Simulation summary

At the MACE-MPA-0 (machine-learned potential) level, the NiNb4As (101) surface [P4/mcc] (slab thickness = 5.8 Å) shows a surface energy per unit area of 1.91 J m-2.
According to r²SCAN, the Sn2BaTe3 (100) surface [C2/c] (slab thickness = 14.0 Å) has a surface energy per unit area of 0.21 J m-2.
At the vdW-DF-C09 level, the TaAsTe (100) surface [Immm] (slab thickness = 3.6 Å) (remark: doubtful: it includes the strain energy of another functional's geometry) shows a surface energy per unit area of 1.22 J m-2.
At the HISS+SOC level, the Al5P4Sb (100) surface [I-4] (slab thickness = 4.4 Å) (remark: doubtful: it includes the strain energy of another functional's geometry) shows a surface energy per unit area of 1.28 J m-2.